First-principles data

We ran optB88-vdW//rev-vdW-DF2 on CHOH adsorbed on the Mo(110) surface precovered with 1.7 × 10^14 C6H6/cm² (supercell area of 1.75 nm²) (remark: the same calculation in rev-vdW-DF2 missed its lab check on clean surfaces) and found that its formation energy (against CH4(g), H2O(g) and H2(g)) is 1.11 eV.